{"formula": "Nb2Cr3Ga", "sg": "R-3m", "xc": "DFT-r2SCAN", "worst-axis resistivity scaling figure of merit ρ0 × λ [×10⁻¹⁶ Ω m²]": 13.7}
{"formula": "rhombohedral NaV3Cl8", "sg": "R-3m, no. 166", "xc": "r2SCAN+U+rVV10", "worst-axis resistivity scaling figure of merit ρ0 × λ [×10⁻¹⁶ Ω m²]": 430, "transport spin polarization [%]": 100}
{"formula": "YPd2GaSi", "sg": "P4/nmm", "xc": "DFT-r2SCAN", "worst-axis resistivity scaling figure of merit ρ0 × λ [×10⁻¹⁶ Ω m²]": 21.0}
{"formula": "orthorhombic Rb2CrSe3", "sg": "Cmcm, no. 63", "xc": "r2SCAN+rVV10", "worst-axis resistivity scaling figure of merit ρ0 × λ [×10⁻¹⁶ Ω m²]": 187, "transport spin polarization [%]": 100}
{"formula": "monoclinic Y5Pd2", "sg": "C2/c, no. 15", "xc": "DFT-r2SCAN", "worst-axis resistivity scaling figure of merit ρ0 × λ [×10⁻¹⁶ Ω m²]": 32.8, "transport spin polarization [%]": 2}
{"formula": "V8Cr2Mn", "sg": "C2/m", "xc": "DFT-r2SCAN", "worst-axis resistivity scaling figure of merit ρ0 × λ [×10⁻¹⁶ Ω m²]": 13.2}
{"formula": "Ni2Ir", "sg": "Cmcm", "xc": "DFT-r2SCAN", "worst-axis resistivity scaling figure of merit ρ0 × λ [×10⁻¹⁶ Ω m²]": 10.4, "transport spin polarization [%]": -4}
{"formula": "tetragonal Sr2CuRhO6", "sg": "I4/m, no. 87", "xc": "DFT-r2SCAN", "worst-axis resistivity scaling figure of merit ρ0 × λ [×10⁻¹⁶ Ω m²]": 50.1, "transport spin polarization [%]": -100}